We ran LAK with a full core hole on r2SCAN geometries on an O atom (neighbours Ga at 1.86 Å (which has 5 O), In at 2.02 Å (6 O), In at 2.11 Å (6 O)) in amorphous InGaZnO4 (defect-free, quenched sample 6, 1 eV broadening, energy scale calibrated to ZnO's measured peak) (remark: such values missed their lab check; a learned potential made the glass) and found that its X-ray absorption onset E$_{onset}$ at the O K edge (0.25 Mb criterion) is 531.65 eV, its centre of gravity of the oxygen K-edge X-ray absorption spectrum over 528–548 eV is 538.65 eV, its 1st peak energy in O K-XANES (of 2 peaks) is 537.1 eV and its O K-edge photoabsorption peak location (no. 2 of 2) is 545.9 eV.